DFT results

With CHGNet 0.3.0 (machine-learned potential), we obtain for TiNbGe4 in No. 22 (-3% equibiaxial strain in (001)) a mean atomic volume of 15.9 Å3/atom.
With AM05, we obtain for HfTa2 in No. 227 a mean atomic volume of 19.3 Å3/atom.